{"formula": "Ca2La2MgTi3O12", "sg": "P1", "xc": "r²SCAN", "flatness of the equilibrium shape": 1.018, "share of the equilibrium shape on its main form of face [%]": 15, "sphericity of the equilibrium shape": 0.94}
{"formula": "Ti3C2As", "sg": "P63/mmc", "xc": "r²SCAN", "magnetic moment [μB/atom]": 0.00}
{"formula": "tantalum gallium carbide (Ta3Ga2C)", "sg": "P4132", "xc": "r²SCAN", "magnetic moment [μB/atom]": 0.00}
{"formula": "Th-Al compound ThAl3", "sg": "P63/mmc", "xc": "r²SCAN", "bulk modulus [GPa]": 89}
{"formula": "titanium copper germanide (TiCuGe)", "sg": "Pnma", "case": "(210) facet", "xc": "r²SCAN", "surface energy [J/m2]": 1.47}
{"formula": "η6-Cu5Sn4", "xc": "r²SCAN+rVV10", "density [g/cm³]": 8.49, "energy above competing phases [meV/atom]": 15, "cohesive energy [eV/atom]": 3.83, "states at Fermi level [per eV per atom]": 0.32}
{"formula": "Cu2GaBS4", "sg": "I-4", "xc": "r²SCAN", "bulk modulus [GPa]": 101}
{"formula": "rubidium neodymium telluride (RbNdTe4)", "sg": "P4/nbm", "xc": "HSE06", "remark": "4f levels left out", "theoretical band gap [eV]": 0.79}
{"formula": "η-Mn3N2", "sg": "I4/mmm", "xc": "r²SCAN", "magnetic moment [μB/atom]": 0.00}
{"formula": "Ag2HgSnSe4", "sg": "Pmn21", "xc": "r²SCAN+rVV10", "formation energy [eV/atom]": -0.26}
{"formula": "SrHg2Te3", "sg": "Cc", "xc": "G0W0 with spin-orbit coupling", "theoretical band gap [eV]": 0.99}
{"formula": "KNaCdP2O7", "sg": "P21/c", "xc": "r²SCAN", "magnetic moment [μB/atom]": 0.00}
{"formula": "anti-CdI2-type Ti2O(0001) slab", "xc": "PBEsol", "surface energy [J/m2]": 1.86}
{"formula": "Ti32C16N16S", "sg": "Cm", "case": "NSP calculation", "xc": "r²SCAN", "density [g/cm³]": 5.09, "cohesive energy [eV/atom]": 6.81, "states at Fermi level [per eV per atom]": 0.326}
{"formula": "silver indium gallium telluride (Ag2InGaTe4)", "sg": "I-4", "xc": "the study of doping limits (r²SCAN, against HSE06's band edges)", "n-type doping limit below the conduction-band bottom [eV]": 0.13, "p-type doping limit above the valence-band top [eV]": -0.15}
{"formula": "praseodymium europium ruthenium hydride (PrEuRuH6)", "sg": "F-43m", "case": "(110) facet", "xc": "r²SCAN", "surface energy [J/m2]": 0.72}